First-principles data

With DFT (r2SCAN), we obtain for Pa2MgIr2 (P4/mbm) a Mg-site Vzz of 0.77 ×10²¹ V/m², a quadrupole asymmetry parameter for magnesium of 0.00, an absolute value of the nuclear quadrupole coupling constant of magnesium of 3.69 MHz and a highest nuclear quadrupole resonance frequency of magnesium of 1.11 MHz.
With DFT (r2SCAN), we obtain for Nd5Si3C (P63/mcm) a Si-site Vzz of 4.01 ×10²¹ V/m², a quadrupole asymmetry parameter for silicon of 0.14, a C-site Vzz of -1.30 ×10²¹ V/m² and a quadrupole asymmetry parameter for carbon of 0.00.
With DFT (r2SCAN), we obtain for LaYMgZn (P4mm) a Mg-site Vzz of -0.17 ×10²¹ V/m², a quadrupole asymmetry parameter for magnesium of 0.00, an absolute value of the nuclear quadrupole coupling constant of magnesium of 0.808 MHz, a highest nuclear quadrupole resonance frequency of magnesium of 0.242 MHz, a Zn-site Vzz of -0.73 ×10²¹ V/m² and a quadrupole asymmetry parameter for zinc of 0.00.
Calculations on MnNiSb6 (C2/m) with DFT (r2SCAN) yield a Mn-site Vzz of 1.34 ×10²¹ V/m², a quadrupole asymmetry parameter for manganese of 0.62, an absolute value of the nuclear quadrupole coupling constant of manganese of 10.7 MHz, a highest nuclear quadrupole resonance frequency of manganese of 3.02 MHz, a Ni-site Vzz of -1.31 ×10²¹ V/m² and a quadrupole asymmetry parameter for nickel of 0.48.
Calculations on ZrTi2Au (Ama2) with DFT (r2SCAN) yield a Zr-site Vzz of 14.9 ×10²¹ V/m², a quadrupole asymmetry parameter for zirconium of 0.03, an absolute value of the nuclear quadrupole coupling constant of zirconium of 63.3 MHz and a highest nuclear quadrupole resonance frequency of zirconium of 19.0 MHz.
Calculations on Fr2GaCl5 (I4mm) with r²SCAN+rVV10 yield a Fr-site Vzz of 10.2 ×10²¹ V/m², a quadrupole asymmetry parameter for francium of 0.28, a Ga-site Vzz of 2.36 ×10²¹ V/m², a quadrupole asymmetry parameter for gallium of 0.00, an absolute value of the nuclear quadrupole coupling constant of gallium of 9.78 MHz and a highest nuclear quadrupole resonance frequency of gallium of 4.89 MHz.
Calculations on InPuSn2Cl8 (P-1) with r²SCAN+U yield an In-site Vzz of -3.11 ×10²¹ V/m², a quadrupole asymmetry parameter for indium of 0.55, an absolute value of the nuclear quadrupole coupling constant of indium of 58.0 MHz, a highest nuclear quadrupole resonance frequency of indium of 9.42 MHz, a Sn-site Vzz of -15.0 ×10²¹ V/m² and a quadrupole asymmetry parameter for tin of 0.27.
Calculations on ZrRhPdGa (I-4m2) with DFT (r2SCAN) yield a Pd-site Vzz of -2.08 ×10²¹ V/m², a quadrupole asymmetry parameter for palladium of 0.00, an absolute value of the nuclear quadrupole coupling constant of palladium of 33.2 MHz, a highest nuclear quadrupole resonance frequency of palladium of 9.97 MHz, a Ga-site Vzz of 1.61 ×10²¹ V/m² and a quadrupole asymmetry parameter for gallium of 0.00.